Simulation summary

| Crystal | Case | Method | Remark | Intrinsic-atomic-orbital (IAO) charge of Zr (ground state) [e] |
|---|---|---|---|---|
| amorphous ZrO2 on amorphous SiO2 | Zr atom (bonded to 6 O at 1.94 to 2.32 Å; 3.5 Å from the defect's centre; 1.3 Å into the amorphous ZrO2 from the interface) at interstitial H (charge +1; 4.6 Å into the amorphous ZrO2 from the interface) in a stack | HSE06 | one small model of the interface | 1.67 |